formula  method  result
adsorbed cyclo-CH2CH2CH2CH2CH2 on the (111) surface of molybdenum  rev-vdW-DF2  ΔZPE_ads -0.05 eV; q_Bader(ads) -0.10 e; ΔΦ_ads at an area of 1.2 nm² per adsorbate -0.44 eV; highest harmonic vibrational frequency of the adsorbate 3002 cm⁻¹
adsorbed CH2C(OH)CHCO on Ru(0001)  rev-vdW-DF2  ΔZPE_ads 0.03 eV; q_Bader(ads) -0.78 e; ΔΦ_ads at an area of 1.02 nm² per adsorbate -0.60 eV; highest harmonic vibrational frequency of the adsorbate 3515 cm⁻¹